Within TASK on r2SCAN geometries, Ge-substituted InAlP₂ (P-4m2, 6.25% of In atoms replaced, dopant density 6.8×10²⁰ cm⁻³) (ordered alloy phase, periodic dopants in the neutral charge state, undoped r2SCAN lattice vectors, spin-orbit effects omitted) (remark: not checked against measurements) is found to have a projection of the CBM state onto Ge of 6.2 % and a conduction band edge spin splitting (minority minus majority) of 0.045 eV.